First-principles data

(CH3)3CNH2* dissociation to CH3C(CH2)(CH3)NH2* + H* on O/Ru(0001) with 9.8 O atoms/nm², 1.02 nm² cell; optB88-vdW//rev-vdW-DF2 (remark: the same calculation in rev-vdW-DF2 missed its lab check on clean surfaces' barriers); forward barrier Ea,fwd, referenced to the adsorbed reactant 0.95 eV; ΔETS relative to the clean surface (gas-phase reference for both) -0.05 eV
PtF6* on Pt(111); r²SCAN+rVV10//rev-vdW-DF2 (remark: the same calculation in rev-vdW-DF2 missed its lab check on binding energies); adsorption Gibbs free energy ΔG_ads(T, p) at T = 200 °C and p = 10 Pa, harmonic approximation -2.70 eV; adsorption Gibbs free energy ΔG_ads(T, p) at T = 300 °C and p = 10 Pa, harmonic approximation -2.44 eV; adsorption Gibbs free energy ΔG_ads(T, p) at T = 400 °C and p = 10 Pa, harmonic approximation -2.18 eV
AlN (amorphous), reaction Al-N + H2S → Al-SH + H-N of one molecule with one Al-N bond, at one 1.9 Å bond picked as typical, with the attacked Al bonded to 4 N, and the leaving N to 4 Al at angles of 112°, 116° and 121° to the bond; PBE0-D3(BJ) on r²SCAN+rVV10 geometries (remark: a learned potential made the glass; the molecule falls apart with no barrier; the attacked bond doesn't fully break); calculated Γ-point band gap of the product supercell 3.60 eV
elementary step CH4* → CH3* + H* at the Al/Ru-terminated (110) surface of RuAl; harmonic transition-state theory on rev-vdW-DF2 (remark: this method missed its lab check on barriers); log10 k_fwd (s⁻¹) at 200 °C 6.6; log10 k_fwd (s⁻¹) at 300 °C 7.5; log10 k_fwd (s⁻¹) at 400 °C 8.2; log10 kb (s⁻¹ per site, unit coverages) at 300 °C 7.0; log10 of the probability of reaction per surface impingement from the gas at 300 °C -4.0
Cl transfer from adsorbed Si2Cl6 to the Ni/Si-terminated NiSi(010) surface (unit cell with b < a < c) to give SiCl2SiCl3* and Cl*; rev-vdW-DF2 (remark: not checked against measurements); reaction energy E_rxn, non-interacting separate adsorbates -1.47 eV
interstitial Ag atom in OSG (SiCOH) with two methyl groups per three Si atoms, charge +2, Fermi level at mid-gap, mean over cells' lowest sites; DD-PBE0 on r²SCAN geometries (remark: not checked against measurements; the glass is a bond-switching model; this method may prefer other sites); solution energy referenced to the isolated Ag atom 2.82 eV
Ni(111) with 1.2 Cl/nm² on the terrace, etch step *Ni + *Cl → NiCl(g) (the Ni is an adatom, and takes Cl from the terrace), 0.83 nm² cell; r²SCAN+rVV10 (remark: not checked against measurements; a higher saddle may lie on the way; the open-shell product is less sure); overall activation barrier including product desorption (maximum energy increase from any state to a subsequent one) 3.62 eV
a-In-Ga-O (cation ratio In:Ga = 1:5), O atom (bonded to 3 Ga; 2.59 Å from the defect) at interstitial H (charge -1; as H on metal; nearest metals Ga at 1.9 Å, In at 1.9 Å, Ga at 3.0 Å, Ga at 3.2 Å and Ga at 3.5 Å); HSE06 on r²SCAN geometries (remark: such values missed their lab check; a learned potential made the glass; usually not the lowest form at this charge); ¹⁷O C_Q 5.75 MHz